Computed values

orthorhombic NiAu2 (Cmcm, orthorhombic) | DFT-PBEsol (remark: doubtful: two programs disagree under PBEsol) | energy relative to the I4/mmm order: 27.47 meV/atom
orthorhombic In2AlSb3 (Cmcm, orthorhombic) | DFT-HSE06 (remark: doubtful: it includes the strain energy of another functional's geometry) | energy relative to the I4/mmm order: -14.85 meV/atom
VAl2Fe (Cccm) | RPA@PBEsol (remark: doubtful: it includes the strain energy of another functional's geometry) | energy relative to the I4/mmm order: 14.42 meV/atom
orthorhombic Sc4SiSe2S (Pmmm, orthorhombic) | r2SCAN+rVV10 (remark: doubtful: it includes the strain energy of another functional's geometry) | energy relative to the I4/mmm order: 15.50 meV/atom
orthorhombic Ti6RhCu (Cmmm, orthorhombic) | vdW-DF3-opt2 (remark: doubtful: it includes the strain energy of another functional's geometry) | energy relative to the I4/mmm order: 9.168 meV/atom
orthorhombic Au6InGe (Cmmm, orthorhombic) | DFT (LDA) (remark: doubtful: it includes the strain energy of another functional's geometry) | energy relative to the I4/mmm order: 5.425 meV/atom
Ca4Zn2N2BiSb (P4/mmm), P4/mmm order with 100% unlike pairs | DFT (LDA) (remark: doubtful: it includes the strain energy of another functional's geometry) | energy relative to the I4/mmm order: -0.873 meV/atom
monoclinic Ca4BiTe2Br (P2, monoclinic) | DFT-HSE06 | energy relative to the I4/mmm order: 9.199 meV/atom
orthorhombic Sn2CdS3 (Cmmm, orthorhombic), Cmmm atomic arrangement | rVV10 (remark: doubtful: it includes the strain energy of another functional's geometry) | energy relative to the I4/mmm order: 7.201 meV/atom
tetragonal Cs2NaLaBr2Cl4 (P4/mmm, tetragonal), ordered P4/mmm structure with 33% unlike-atom pairs | PET-OMAD-S+D3(BJ) (machine-learned potential) | energy relative to the I4/mmm order: 39.24 meV/atom
PbCdSn2Se4 (P2) | DFT-PBEsol | energy relative to the I4/mmm order: 2.605 meV/atom
orthorhombic Ir2Ni (Cmcm, orthorhombic) | MACE-MPA-0 (machine-learned potential) | energy relative to the I4/mmm order: -11.41 meV/atom